1. Rb2AgTaO4 (P4/mmm): r2SCAN enthalpy of formation -2.11 eV atom⁻¹
2. Cs3SnTe3 (No. 15): HSEsol enthalpy of formation -0.99 eV atom⁻¹
3. Zr2NbVSi2 (P-4m2): r2SCAN enthalpy of formation -0.80 eV atom⁻¹
4. Na2SeS4 (No. 14): HSE06+D3 enthalpy of formation -0.58 eV atom⁻¹